First-principles data

According to mBEEF, SnSeS (space group P4/mbm) has a formation energy of -0.09 eV per atom.
At the PBEsol level, Ga3BP4 (space group #121) (at a pressure of 12 GPa) shows an electron effective mass of 0.31 electron masses.
According to r²SCAN, NbMn4Co (space group #216) (remark: doubtful) has a longitudinal speed of sound in a polycrystal of 5.880 km/s, a transverse speed of sound in a polycrystal of 3.170 km/s and an elastic Debye temperature of 448.5 K.
According to r²SCAN, K2PdCu2Cl8 (space group #12) (remark: doubtful) has an electron effective mass of 1.86 electron masses.
According to TM, Sc3Pd4Zn2 (space group #12) (remark: doubtful: the cell isn't fully relaxed) has a formation energy of -0.69 eV per atom.
At the rMS-RPBEl level, CsGaSe2 (space group Immm) (at 8 GPa) shows an onset of strong absorption (10 per μm) of 3.232 eV, a reflectance at 589 nm of 19.67 %, a refractive index at 589 nm of 2.594, an extinction coefficient at 589 nm of 0.000, a refractive index at 193 nm of 2.324 and an extinction coefficient at 193 nm of 2.005.
According to WC, ZnNiO2 (space group #160) (FM configuration) has a computed band gap of 0.00 eV.
At the PBEsol level, Mo12As3P (space group #202) shows a density of states within about 0.4 eV of the Fermi level of 0.627 states/eV per atom.